[LDA] Al₂Ga₃N₆Sc in P31m, trigonal: electron band mass = 0.24 m_0
[RPBE] Co₂CuLiO₄ in C2/m, monoclinic (remark: doubtful): electron band mass = 0.89 m_0